First-principles data

AlMo4Ru5 (space group P4/mmm) by DFT-PBEsol → formation enthalpy -0.07 eV/atom
Mn2GeAl (space group P4/mmm) by MACE-MPA-0 (machine-learned potential) → formation enthalpy -0.15 eV/atom
RbTlZn2Bi2 (space group P-3m1) by DFT (LDA) (remark: doubtful: it includes the strain energy of another functional's geometry) → formation enthalpy -0.07 eV/atom
AlO2SY (space group P4mm) by DFT-HSE06 → formation enthalpy -2.98 eV/atom
C3Hf3NNb (space group Amm2) by DFT (LDA) (remark: doubtful: it includes the strain energy of another functional's geometry) → formation enthalpy -1.23 eV/atom
Cd4Pd2GaAl (space group P-6m2) by DFT-r2SCAN → formation enthalpy -0.34 eV/atom
Ge2Ni6Si (space group P-62m) by DFT-PBEsol → formation enthalpy -0.45 eV/atom
Mg5Zn (space group Pmma) by optPBE-vdW (remark: doubtful: it includes the strain energy of another functional's geometry) → formation enthalpy -0.03 eV/atom
CrPt3Te8 (space group C2/m) by r2SCAN+rVV10 (remark: doubtful: it includes the strain energy of another functional's geometry) → formation enthalpy -0.41 eV/atom
AsCaHZn (space group R-3m) by AM05 (remark: doubtful: it includes the strain energy of another functional's geometry) → formation enthalpy -0.66 eV/atom
Bi4I2Ru (space group I4/m) by DFT (LDA) (remark: doubtful: it includes the strain energy of another functional's geometry) → formation enthalpy -0.33 eV/atom
Co2NiPdSn4 (space group Amm2) by DFT-HSE06 (remark: doubtful: it includes the strain energy of another functional's geometry) → formation enthalpy 0.15 eV/atom
Ga3Al5N7P (space group P3m1) by SevenNet-0 (machine-learned potential) → formation enthalpy -0.91 eV/atom
HgSeTe4Zn4 (space group I4mm) by PET-OMAD-S (machine-learned potential) → formation enthalpy -0.18 eV/atom
ScHfRuIn (space group P4mm) by SCAN → formation enthalpy -0.67 eV/atom
Cu2PbTe4Zn (space group Aem2) by DFT-HSE06 (remark: doubtful: it includes the strain energy of another functional's geometry) → formation enthalpy -0.25 eV/atom
As2Nb3P2Ta (space group Cm) by DFT-r2SCAN → formation enthalpy -0.92 eV/atom
Si3W2 (space group C2/m) by PET-OMAD-S (machine-learned potential) → formation enthalpy 0.00 eV/atom
Al2GeSe (space group I-42d) by optB88-vdW → formation enthalpy -0.49 eV/atom
Ag3Au2CoSn8 (space group Pm) by DFT-HSE06 (remark: doubtful: it includes the strain energy of another functional's geometry) → formation enthalpy 0.05 eV/atom
Ti2W3 (space group R-3m) by PET-OMAD-S (machine-learned potential) → formation enthalpy -0.07 eV/atom
AlNaS4Si (space group I-4) by MS0 → formation enthalpy -1.12 eV/atom
Mo2Si (space group P-31m) by DFT (LDA) (remark: doubtful: it includes the strain energy of another functional's geometry) → formation enthalpy 0.30 eV/atom
Cu3Ga (space group Fm-3m) by PET-MAD-S 1.6 (machine-learned potential) → formation enthalpy -0.09 eV/atom